MnCo4Cd2In [Pmmm] by DFT (PBEsol) → D_calc 9.610 g/cm³, mean nearest-neighbor separation 2.526 angstrom, a 2.987 angstrom, b-axis length 4.254 angstrom, cell length c 8.570 angstrom, mean distance between the cadmium site and the 14 closest atoms 2.780 angstrom
LuAlNb2O8 [Cm] by SevenNet-l3i5 (machine-learned potential) → transverse sound velocity v_t of the polycrystalline aggregate 2.960 km s⁻¹, θ_D from elastic constants 414.2 K
NaLuPo2 [R-3m] by DFT (PBEsol) (remark: doubtful) → static ε_r 18.2
TiNbC2 [Pmm2] by MS-PBEl → computed energy band gap 0.00 eV
ZrPdIn [P63/mmc] by r2SCAN meta-GGA → computed energy band gap 0.00 eV
Ba3AsBr3 [Pm-3m] by r2SCAN meta-GGA → electron effective mass m* 0.42 m₀
Sn2Ge2SSe3 [R3m], -0.75% uniaxial strain along [11-20] by SCAN+rVV10 → computed energy band gap 0.17 eV
CuAl4Si [I41/amd] by r2SCAN meta-GGA → volume 16.8 Å3/atom
CsClF6 [R-3], +1.6% biaxial strain in the (0001) plane, other dimensions held by r2SCAN meta-GGA → mean nearest-neighbor separation 1.971 angstrom, distance from chlorine to the closest atom in its first coordination shell 1.798 angstrom, longest center-to-vertex distance in the Cl coordination polyhedron 1.798 angstrom
TiSiC2 [P-4m2], +2.4% uniaxial strain along [100] by SCAN → computed minimum direct energy gap 0.934 eV
Ag3Au3O4 [R-3m] by DFT (PBEsol) → heat of formation 0.00 eV/atom
Al3P2As [P3m1], +1.5% uniaxial strain along [1-100] by PET-OMAD-S (machine-learned potential) → volume 21.4 Å3/atom
Sr2ZnTe2F2 [P-4m2], +1.2% biaxial strain in the (100) plane by r2SCAN meta-GGA → static ε_r 12.3
Sr2CdPbS4 [P2/m] by DFT-LDA → computed minimum direct energy gap 2.054 eV
Pt3HgO6 [Cmmm] by r2SCAN meta-GGA (remark: doubtful) → hole conductivity effective mass (directional harmonic mean) 0.570 m₀
SrCd2O3 [Immm] by DFT (PBEsol) → heat of formation -1.60 eV/atom
Ti3O [R-3c] by SevenNet-0 (machine-learned potential) (remark: without LO-TO splitting) → highest optical phonon frequency at Γ 248 1/cm
VSTe [P-6m2] by DFT-LDA → net spin moment 0.18 Bohr magnetons per atom
MoFe3Si2 [P4/mmm], -0.8% uniaxial strain along [001] by SCAN → computed energy band gap 0.00 eV
Cs2HgSnS4 [C2] by AK13 (remark: doubtful) → hole conductivity effective mass (directional harmonic mean) 5.416 m₀
Ga4SnO8 [C2/m] by DFT-LDA → electron effective mass m* 0.25 m₀
Ta3NbTi2C6 [P3m1] by r2SCAN meta-GGA → D(E) averaged from about 0.4 eV below to about 0.4 eV above E_F 0.300 states/eV per atom
Si6GeCSn4 [C2], +2.4% biaxial strain in the (001) plane by DFT (PBEsol) → volume 23.0 Å3/atom
CsLiHgF6 [P312] by r2SCAN meta-GGA → heat of formation -1.91 eV/atom